Calculated properties

HSE06-D3(BJ)//r²SCAN+rVV10 run on amorphous SiO2 with 4.1 OH/nm², reaction O-H* + MoCl5 → O-MoCl4* + HCl at a full inhibitor layer of butylphosphonic acid (bound by BuPO3H2 + OH* → PC4H10O3* + H2O; 3.4 per nm²), less one molecule per cell,, 1.45 nm² surface unit cell (remark: not checked against measurements; one patch of a glass that a learned potential made; the slab has a lower form) finished: reaction energy from the separated reactants to the adsorbed products = -1.12 eV
RPBE//rev-vdW-DF2 run on the reaction CH3Cl* → CH3* + Cl* on Al/Rh-terminated RhAl(110) (remark: not checked against measurements) finished: ΔE_rxn (species adsorbed separately) = -0.82 eV
r²SCAN+rVV10 run on a-Si3N4 with 4.3 NH2/nm² and 4.3 NH/nm², reaction [C5H7O2]* + Ru(tmm)(CO)3 → [C5H7O2]Ru(tmm)(CO)2* + CO (Ru(tmm)(CO)3 = tricarbonyl(trimethylenemethane)ruthenium) at a full inhibitor layer of acetylacetone (enol) (bound by Hacac + NH2* → C5H7O2* + NH3; 3.4 per nm²), less one molecule per cell,, 1.16 nm² surface unit cell (remark: not checked against measurements; its edge-sharing tetrahedra may be unusually reactive; one patch of a glass that a learned potential made; the slab has a lower form) finished: reaction energy from the separated reactants to the adsorbed products = 0.50 eV, reaction energy between isolated reactants and isolated products = 0.69 eV
RPBE//rev-vdW-DF2 run on surface reaction SiCl3_ads → SiCl2_ads + Cl_ads on single-crystal Ni(111) (remark: not checked against measurements) finished: ΔE_rxn (species adsorbed separately) = -0.61 eV
ωB97M-V//r²SCAN+rVV10 run on H-covered (0001) face of 4H-SiC, reaction H* + H* → H2(g) (recombinative desorption) at two neighbouring top atoms (Si-H and Si-H), surface cell area 0.98 nm² (remark: not checked against measurements) finished: energy of reaction to the separated products = 3.65 eV
optB88-vdW//rev-vdW-DF2 run on reaction TiCpCl3* + H* → TiCpCl2* + HCl* on Si-terminated C49-TiSi2(021) (axes a < c < b) (remark: this method puts whole depositions too far uphill; the surface itself rearranges) finished: ΔE_rxn (species adsorbed separately) = -0.26 eV
RPBE//r²SCAN+rVV10 run on bare IrO2(110), etch step NF3(g) → F (on 1 Ir) + NF2 (on 1 Ir) (NF3 breaking its N-F bond), 1.20 nm² cell (remark: not checked against measurements; a structure isn't fully relaxed; its electronic state is in doubt) finished: E(product) − E(separated reactants) = -2.38 eV
rev-vdW-DF2 run on the reaction CH2CH* + O* → C2H2* + OH* on Cu(111) (remark: not checked against measurements) finished: ΔE_rxn (species adsorbed separately) = -0.54 eV
RPBE//r²SCAN+rVV10 run on otherwise clean Si(001)-2×1 with rebonded SB steps, reaction H* + H* → H2(g) (recombinative desorption) at two neighbouring rebonded atoms at a step's foot (Ge-H and Ge-H), 4.73 nm² cell (remark: not checked against measurements; a structure isn't fully relaxed; the steps were kept buckled, though a level form with spins is lower in some methods) finished: energy of reaction to the separated products = 0.93 eV, surface reaction energy excluding product desorption = 0.95 eV, desorption energy of the gaseous product = -0.02 eV
RPBE//rev-vdW-DF2 run on Ir(acac)(CO)* → Ir(CO)* + acac* on Ir(211), acac: acetylacetonate (remark: this method puts whole depositions too far uphill) finished: ΔE_rxn (species adsorbed separately) = -0.73 eV
r²SCAN+rVV10 run on clean Ru(0001), reaction HfCp(NMe2)3 → C11H22HfN3* + H* (by C-H scission; HfCp(NMe2)3 = (cyclopentadienyl)tris(dimethylamido)hafnium) at a full inhibitor layer of HCOOH (bound by HCOOH → CHO2* + ½ H2; 7.6 per nm²), 1.57 nm² surface unit cell (remark: not checked against measurements; a product has no bond to the surface, and might desorb; the inhibitors move aside, over an unknown barrier) finished: reaction energy from the separated reactants to the adsorbed products = 0.02 eV
RPBE//r²SCAN+rVV10 run on W(110) + (2×1)-O(3-fold hollow) at θ = 1/2, reaction HfCp(NMe2)3 → C11H22HfN3* + H* (by C-H scission, on the surface's metal atoms; HfCp(NMe2)3 = (cyclopentadienyl)tris(dimethylamido)hafnium), 1.13 nm² surface unit cell (remark: not checked against measurements) finished: reaction energy from the separated reactants to the adsorbed products = 2.56 eV
RPBE//rev-vdW-DF2 run on elementary step CH3C(O)CHCCH* → CH2C(O)CHCCH* + H* at the Al/Ir-terminated (110) surface of IrAl (remark: not checked against measurements) finished: ΔE_rxn (species adsorbed separately) = 0.09 eV
rev-vdW-DF2 run on CH2NH* → CH2* + NH* on Hf/N-terminated HfN(100) (remark: not checked against measurements; the program warned about an electronic state) finished: ΔE_rxn (species adsorbed separately) = 0.54 eV
rev-vdW-DF2 run on reaction TaCp(CO)2* → TaCp(CO)* + CO* on Si-terminated TaSi2(10-12) (remark: this method puts whole depositions too far uphill; the surface itself rearranges) finished: ΔE_rxn (species adsorbed separately) = -0.53 eV
r²SCAN+rVV10 run on (2×1) phase of H-covered Si(001), reaction H* + H* → H2(g) (recombinative desorption) with one atom from each of two neighbouring top atoms that aren't dimerised (SiH-H and GeH-H), surface cell area 2.36 nm² (remark: not checked against measurements) finished: energy of reaction to the separated products = 0.06 eV, surface reaction energy excluding product desorption = 0.03 eV, desorption energy of the gaseous product = 0.03 eV